β-Si3N4(0001) with surface densities of 6.0 NH2/nm² and 6.0 NH/nm², etch step (*N)2(*NH)SiF + COF2(g) → (*N)2SiF2 + *NH(COF) (COF2 breaking the Si-N back bond (to *NH)), surface unit cell of 1.50 nm² | r²SCAN+rVV10 (remark: this method missed its lab check on barriers) | activation barrier (from the adsorbed state) 2.44 eV | transition-state energy (relative to the separated reactants) 2.07 eV | reverse barrier 0.53 eV | overall barrier (largest rise from any state to a later one) 2.44 eV